When In3As2Sb (I-4m2) is calculated with DFT (PBEsol), the volume is 30.1 Å³/atom.
When the (11-20) surface of MoSiC2 (P63mc) (4.7 Å film) is calculated with DFT (r2SCAN), the density of states within about 0.2 eV of the Fermi level is 0.311 states/eV per atom.
We ran DFT (PBEsol) on an Al substitutional on vanadium (Al_V) in rutile vanadium(IV) oxide (No. 136) (1 out of 8) and found that its density of states within about 0.4 eV of the Fermi level is 0.494 states/eV per atom, its spin polarisation near the Fermi level is 72.31 %, its net spin moment of the cell is 5.964 μB and its largest spin moment on one atom is 1.015 μB.
We ran WC on SnGeSi2O8 (C2) and found that its theoretical band gap is 3.38 eV.
When AsIn4N2P (No. 121) is calculated with HSEsol, the theoretical gap between filled and empty levels is 0.000 eV.
When the (0001) face of ordered Mg0.75Cd0.25 (No. 194) (10.2 Å thick film) is calculated with MACE-MPA-0 (machine-learned potential), the surface energy is 0.56 J/m2.
We ran DFT (PBEsol) on AgTl3 (No. 225) and found that its highest zone-centre vibration of the computed cell is 74.56 cm⁻¹.
When the (100) surface of TiNbO4 (I-4m2) (5.9 Å film) is calculated with WC, the theoretical band gap is 0.00 eV.
We ran DFT-LDA on a Cd substitutional on Al (Cd_Al) (next to 10 Al and 2 Ni) in nickel trialuminide (No. 65) (1 out of 24) and found that its density of states within about 0.4 eV of the Fermi level is 0.429 states/eV per atom.
We ran DFT-LDA on a Sn substitutional on In (Sn_In) (next to 4 Sb) in AsGa4In2Sb5 (No. 6) (1 out of 4) and found that its density of states within about 0.4 eV of the Fermi level is 0.133 states/eV per atom.
When the (11-20) face of ordered Sn0.25Si0.25Ge0.5 (No. 160) (H-terminated 8.2 Å slab) is calculated with DFT (PBE) (remark: doubtful: it includes the strain energy of another functional's geometry), the surface energy relative to the bulk and H2 molecules is 0.215 J/m².
When a neutral Si interstitial in LaYSi (I4/mmm) (30-atom cell) is calculated with DFT (PBEsol), the density of states within about 0.4 eV of the Fermi level is 0.969 states/eV per atom.
When Al2Ga2MgO8Zn (No. 44) is calculated with MACE-MPA-0 (machine-learned potential), the volume is 10.3 Å³/atom.
We ran DFT (PBEsol) on the (11-20) surface of Cd2SSe (P3m1) (4.3 Å film) and found that its ionization potential is 6.03 eV.
We ran DFT (PBE) on the (110) face of wolfram (No. 229) (4.5 Å thick film) and found that its density of states within about 0.2 eV of the Fermi level is 0.978 states/eV per atom.
When Ga5P4As (Imm2) is calculated with PW91, the electron effective mass is 0.08 m_e.